Computed values

With PET-OMAD-S (machine-learned potential), we obtain for RbYS<sub>2</sub> [R-3m] (-1% biaxial strain in the (11-20) plane) a lowest optical phonon at the zone centre (negative if imaginary) of 79.29 cm⁻¹.